| Compound | Case | Theory | Remark | Result |
|---|---|---|---|---|
| wurtzite GaN co-doped with Li (4.17% of cation sites) and P (4.17% of cation sites) | zero external stress, random alloy modelled by one Ga₄₄Li₂P₂N₄₈ SQS | DFT (LDA) | not checked against measurements | lattice constant a 3.141 Å; lattice constant c 5.123 Å |
| the gas-phase reaction NbMe5 → NbMe4 + Me | - | a collision-limit estimate on r2SCAN-D4//PBE0-D3(BJ) | not checked against measurements | log10 of an upper bound on the high-pressure rate constant in s⁻¹ (200 °C) -1.5; log10 of an upper bound on the high-pressure rate constant in s⁻¹ (300 °C) 2.0; log10 of an upper bound on the high-pressure rate constant in s⁻¹ (400 °C) 4.5 |